We ran DFT-r2SCAN on Ni9ZrSb2 in P4/mmm, no. 123 and found that its Zr 4d projected DOS at the Fermi level (states/eV per Zr atom) is 0.28, its Ni 3d projected DOS at the Fermi level (states/eV per Ni atom) is 0.62, its Sb 5s projected DOS at the Fermi level (states/eV per Sb atom) is 0.015 and its Sb 5p projected DOS at the Fermi level (states/eV per Sb atom) is 0.56.
We ran DFT-r2SCAN on CuPd3Ca2 in R-3m, no. 166 and found that its average volume per atom is 18 Å^3/atom.
We ran r²SCAN+rVV10 on Ba2GeSb2 in C2/m, no. 12 and found that its DOS at EF is 0.019 per eV per atom.
We ran DFT-r2SCAN on antiperovskite Li3OBr in Pm-3m, no. 221 and found that its electron effective mass is 0.42 mₑ.
We ran DFT-HSE06 on Ba2N2Te in C2/m and found that its calculated energy gap is 1.2 eV.
When C9H9BrO3 in P2_1, no. 4 is calculated with DFT-r2SCAN, the r2SCAN band gap before spin-orbit correction is 3.79 eV.
When CuPd2Ca2 in Fdd2, no. 43 is calculated with DFT-r2SCAN, the main component Vzz of the EFG tensor at Ca is 2.14 ×10²¹ V/m², the ηQ(Ca) is 0.83, the size of the Ca NMR quadrupolar coupling CQ is 2.11 MHz, the highest nuclear quadrupole resonance frequency of calcium is 0.419 MHz, the main component Vzz of the EFG tensor at Pd is -12.7 ×10²¹ V/m² and the ηQ(Pd) is 0.30.
When NaCuNi2F8 in Cmmm is calculated with r²SCAN+U shifted to the HSE06 gap, the calculated absorption onset energy minus bandgap is 0.18 eV, the lowest photon energy with direct absorption coefficient α_dir ≥ 10 μm⁻¹ is 1.99 eV, the α at 589 nm (direct transitions only) is 21 per μm and the η_max of an ideal 0.5 μm thick solar cell (direct transitions only) is 23.0 %.
When PtLaRa2O6 in Fm-3m, no. 225 is calculated with DFT-r2SCAN, the calculated insulating-spin bandgap is 2.99 eV.
When PtTa4Zr9 in P6_3/mmc, no. 194 is calculated with DFT-r2SCAN, the NN Zr–Pt separation is 2.70 Å, the nearest-neighbour spacing d(Ta–Ta) is 2.80 Å and the NN Zr–Ta separation is 2.97 Å.
We ran DFT-r2SCAN on Mo4W3V2 in P-3m1, no. 164 and found that its lightness (L*) is 80, its CIE a* is 1, its yellowness (b*) is 0.00 and its CIELAB chroma is 2.
We ran r²SCAN+SOC on SrAgCsCl4 in P2_1/m, no. 11 and found that its spin splitting of the valence band is 0.00 meV, its valence-band spin-splitting coefficient α is 0.00 eV Å, its spin-splitting energy ΔE (CB) is 0.00 meV and its spin-splitting coefficient αCB is 0.00 eV Å.
We ran DFT-r2SCAN on ScBi3O7 in C222_1, no. 20 and found that its O 2p orbital occupancy per atom is 5.0 and its EF-referenced center of mass of the occupied O 2p partial DOS is -3.09 eV.
We ran r²SCAN+U on CoNiLa2O6 in P2_1/c, no. 14 and found that its main component Vzz of the EFG tensor at La is -9.60 ×10²¹ V/m², its ηQ(La) is 0.09, its size of the La NMR quadrupolar coupling CQ is 47.8 MHz, its highest nuclear quadrupole resonance frequency of lanthanum is 10.2 MHz, its main component Vzz of the EFG tensor at Ni is 0.17 ×10²¹ V/m² and its ηQ(Ni) is 0.99.
When RbLi2OsCl8 in P-1 is calculated with r²SCAN+rVV10, the net magnetization is 0.0 Bohr magnetons per atom.
We ran DFT-r2SCAN on CeNaON in R-3m, no. 166 and found that its density of states effective mass for electrons is 14 mₑ, its effective conduction band density of states (300 K) is 1.3e+21 cm⁻³, its energy distance from the lowest conduction band to the next is 0.03 eV, its hole mass is 1.6 mₑ, its valence band DOS mass is 4.7 mₑ and its Nv at 300 K is 2.5e+20 cm⁻³.
We ran DFT-r2SCAN on TiHfSc2N4 in P2/m, no. 10 and found that its optical absorption per unit volume of a small spherical particle in water between 400 and 700 nm is 32 μm²/μm³ and its optical absorption per unit volume of a small spherical particle in water between 700 and 1350 nm is 11 μm²/μm³.
We ran r²SCAN+rVV10 on BiY5Se5 in C2/m, no. 12 and found that its average net Bader charge per Y atom is 1.80 e, its average net Bader charge per Bi atom is -1.77 e and its average net Bader charge per Se atom is -1.45 e.
We ran DFT-r2SCAN on tin-119 Mössbauer spectra of Sn4Rh2La3 in C2/m, no. 12 and found that its average Mössbauer isomer shift (IS) referenced to CaSnO3 or SnO2 is 1.93 mm/s.
We ran r²SCAN+rVV10 on Ba6Te3Se2S in C2/m and found that its energy offset between the first and second valence bands is 0.00 eV.
When PbMgRbCs in P2_1/m, no. 11 is calculated with DFT-r2SCAN, the density of states effective mass for electrons is 0.14 mₑ, the effective conduction band density of states (300 K) is 1.3e+18 cm⁻³, the energy distance from the lowest conduction band to the next is 0.14 eV, the hole mass is 2.2 mₑ, the valence band DOS mass is 5.4 mₑ and the Nv at 300 K is 3.2e+20 cm⁻³.
When ScMg5 in Cmmm is calculated with DFT-r2SCAN, the plasma frequency ωp is 5.19 eV, the Fermi velocity vF (rms) is 6.40 ×10⁵ m/s, the resistivity–mean free path product (ρλ) is 12.3 ×10⁻¹⁶ Ω m², the smallest principal plasma frequency is 4.77 eV, the largest principal plasma frequency is 5.71 eV and the figure of merit ρλ along the optimal transport axis is 10.3 ×10⁻¹⁶ Ω m².
When AuK3Cs2P2 in P6_3/mmc, no. 194 is calculated with r²SCAN+rVV10, the Cs 5p orbital occupancy per atom is 5.9, the normalized first moment of the occupied Cs 5p projected density of states about the VBM is -10.06 eV, the K 3p orbital occupancy per atom is 6.0, the normalized first moment of the occupied K 3p projected density of states about the VBM is -15.25 eV, the Au 5d orbital occupancy per atom is 9.7 and the normalized first moment of the occupied Au 5d projected density of states about the VBM is -4.21 eV.
When KNb3O8 in Cmcm is calculated with DFT-r2SCAN, the K 3p orbital occupancy per atom is 6.0, the normalized first moment of the occupied K 3p projected density of states about the VBM is -10.80 eV, the Nb 4d orbital occupancy per atom is 2.6, the normalized first moment of the occupied Nb 4d projected density of states about the VBM is -3.19 eV, the O 2p orbital occupancy per atom is 4.8 and the normalized first moment of the occupied O 2p projected density of states about the VBM is -1.98 eV.